DFT results

Calculations on H atom transfer from adsorbed CH₃CH(CH₃)NCH₂ to the Si-terminated CoSi₂(111) surface, leaving CH₃CH(CH₃)NCH* with RPBE//rev-vdW-DF2 (remark: not checked against measurements) yield a reaction energy (each species adsorbed separately) of -0.38 eV.
With RPBE//rev-vdW-DF2, we obtain for Al(CH₃)Cl₂* → AlCl₂* + CH₃* on Ni(111) (remark: this method puts whole depositions too far uphill; a bond is so stretched that an adsorbate may be little more than its pieces) a reaction energy (each species adsorbed separately) of -0.07 eV.
With optB88-vdW//r2SCAN+rVV10, we obtain for the reaction O-H* + MoCl5 → O-MoCl4* + HCl at a full inhibitor layer of 1,3-diisopropylimidazol-2-ylidene (bound by IiPr + H* → C9H17N2*; 0.7 per nm²) on amorphous SiO2 with 4.1 OH per nm² (1.45 nm² cell) (remark: not checked against measurements; one patch of a glass that a learned potential made; the slab has a lower form) a reaction energy (from the separated reactants to the adsorbed products) of -1.42 eV and a reaction energy (from the separated reactants to the separated products) of -0.81 eV.
With optB88-vdW//rev-vdW-DF2, we obtain for the transfer of one fluorine atom from adsorbed Mo(NH)F₅ to the Mo/N-terminated β-Mo₂N(001) surface to leave adsorbed Mo(NH)F₄ (remark: this method puts whole depositions too far uphill) a reaction energy (each species adsorbed separately) of -2.13 eV.